Calculated properties

With ωB97M-V//ωB97X-D3(BJ), we obtain for the gas-phase dissociation La(iPr-fmd)⁻ → La + iPr-fmd⁻ (iPr-fmd: N,N'-diisopropylformamidinato) (remark: not checked against measurements; an atom's spin-orbit lowering may be too small) a dissociation energy at 0 K of 2.73 eV. Calculations on the gas-phase dissociation MoCpMe(CO)3⁻ (rearranged) → MoCp(CO)3 + CH3⁻ with ωB97M-V//ωB97X-D3(BJ) (remark: not checked against measurements) yield a dissociation energy at 0 K of 2.64 eV. Calculations on gas-phase elimination of atomic chlorine from SiCl3(O2CH)⁺ yielding SiCl2(O2CH)⁺ with ωB97M-V//ωB97X-D3(BJ) (remark: not checked against measurements) yield a dissociation energy at 0 K of 0.81 eV. Calculations on TiO⁻(g) → Ti⁻(g) + O(g) with ωB97M-V//ωB97X-D3(BJ) (remark: not checked against measurements; unsure, as CCSD(T) disagrees) yield a dissociation energy at 0 K of 7.67 eV.